First-principles data

Compound; System; Theory; Result
clean Co(0001) surface; reaction RuCpEt(CO)2 → Ru(C5H5)Et(CO)* + CO* (RuCpEt(CO)2 = dicarbonyl(cyclopentadienyl)(ethyl)ruthenium), A = 0.84 nm² per cell; r2SCAN+rVV10; "Bader charge on the reacting Co atom in the transition state 0.03 e; Bader charge on the reacting Ru atom in the transition state 0.65 e; Bader charge on the reacting C atom in the transition state 0.64 e"
CoSi2(111) (bare, Si-Co-Si termination); "reaction C5H14NSi* → CH3* + C4H11NSi* at a full inhibitor layer of (dimethylamino)trimethylsilane (bound by SiMe3(NMe2) → SiC5H14N* + H*; 2.7 per nm²), A = 1.10 nm² per cell"; r2SCAN+rVV10; "Bader charge on the reacting Co atom in the transition state -0.48 e; Bader charge on the reacting Si atom in the transition state 2.71 e; Bader charge on the reacting C atom in the transition state -0.63 e"